Calculated properties

- Si: silicon with 1 C, 1 O and 1 H added, in charge state −1, structure 3cf99d: PBEsol total energy change from the initial state -1.41 eV
- HfO2: the (−111) surface of monoclinic HfO2 with 2 Cl, 2 F and 2 H added, structure 645ec4: PBEsol total energy change from the initial state -0.57 eV